formula; system; theory; remark; ⟨q_Bader⟩ before modification, surface Al sites taking up 1 added Cl [e]; avg. Bader partial charge, surface Al carrying 1 added Cl, after modification [e]; average initial length of the Al–O back bonds left unbroken by the modification, for surface Al atoms that bond to 1 added Cl [Å]; average length of the unbroken Al–O back bonds after surface modification, for surface Al atoms with 1 added Cl attached [Å]
hydroxylated α-Al2O3(0001), with 15.3 bridging OH per nm², after replacing 10.2 OH per nm² by Cl; 1.37 nm² cell; r2SCAN+rVV10; a rebuilt layer, which a real surface needn't reach; 2.60; 2.57; 1.887; 1.838